Simulation summary

## CaPt2In [P63/mmc, No. 194], (10-10) facet, 3.9-Å-thick slab
r²SCAN+SOC results
work function: 3.4 eV

## Ag3Al4 [R-3m, No. 166], (11-20) facet, 5.9-Å-thick slab
DFT-PBEsol results
remark: doubtful: the cells may differ in a second way, such as a distortion that only some of them made, so their differences needn't come from the stated change
work function: 4.4 eV

## TaNbAu2 [Cmm2], (010) surface, 8.4 Å film
optB88-vdW results
work function: 4.5 eV

## Hf2Nb3C2N3 [C2/m, No. 12], (100) facet, 4.6-Å-thick slab
DFT-r2SCAN results
work function: 4.7 eV

## W5Ag2 [C2/m, No. 12], (110) facet, 4.4-Å-thick slab
DFT-HSE06 results
work function: 4.4 eV

## NbMo4 [I4/m, No. 87], (100) facet, 7.1-Å-thick slab
DFT-HSE06 results
work function: 4.3 eV

## NiBi3 [Pnma], (010) surface, 6.1 Å film
DFT (LDA) results
work function: 4.2 eV

## ZrTiC2 [R-3m, No. 166], (11-20) facet, 4.8-Å-thick slab
DFT (LDA) results
work function: 4.0 eV

## Sc3ZnN [R-3c], (10-10) surface, 5.3 Å film
DFT-PBEsol results
work function: 3.2 eV

## Sc4CP2 [Pbam, No. 55], (100) facet, 12.9-Å-thick slab
HSEsol results
work function: 3.7 eV

## PuPt2Si2 [P4/nmm, No. 129], (100) facet, 8.4-Å-thick slab
DFT-PBEsol results
remark: not the ground state
work function: 4.3 eV

## CaLa2As2 [P4/mbm, No. 127], (100) facet, 4.0-Å-thick slab
r²SCAN+D3(BJ) results
work function: 3.1 eV

## Ba3O2 [I41md], (110) surface, 10.9 Å film
DFT-PBEsol results
work function: 2.1 eV

## SnZnS2 [P63mc, No. 186], 2D slab, 3-layer-thick film
rVV10 results
remark: doubtful
work function: 3.5 eV

## TaWMo3S10 [Cm, No. 8], 2D slab, thickness 1 layer
HSE06+D3(BJ) results
work function: 6.1 eV

## Rb3O4F [I4/mmm], (100) surface, 6.1 Å film
DFT (LDA) results
work function: 3.8 eV

## Y4NbN5 [I4, No. 79], (110) facet, 5.3-Å-thick slab
DFT-PBEsol results
work function: 2.5 eV

## BaIr2Sn2 [P4/nmm, No. 129], (100) facet, 6.8-Å-thick slab
DFT-HSE06 results
work function: 3.5 eV

## BaPtGa [P213, No. 198], (001) facet, 10.2-Å-thick slab
TM results
work function: 2.9 eV

## IrPd3 [I4/mmm, No. 139], (100) facet, 3.9-Å-thick slab
DFT-r2SCAN results
work function: 5.1 eV

## Zr2ZnIn [Pmmm], (110) surface, 5.0 Å film
vdW-DF2 results
work function: 4.6 eV

## Cu2RhSe4 [P2/m], (001) surface, 5.7 Å film
DFT-PBEsol results
work function: 5.1 eV

## Ba2ScO4 [I4/mmm, No. 139], (001) facet, 6.6-Å-thick slab
r²SCAN+rVV10 results
work function: 4.3 eV

## Ta3Mo [P21/m, No. 11], (010) facet, 4.6-Å-thick slab
DFT-r2SCAN results
work function: 4.6 eV